Calculated properties

Compound & Space group & Theory & Result \\
\hline
In2AuIrMg2Li2 & P-4m2, no. 115 & DFT (r2SCAN) & wavelength of the dip in R(λ) 430 nm; dip reflectance 31 % \\
Ni5Ga2Te4 & P-3m1 & r2SCAN+rVV10 & CIELAB lightness L* 75; CIE 1976 a* coordinate 3; b* coordinate in CIELAB colour space -2; CIE 1976 a,b chroma 3 \\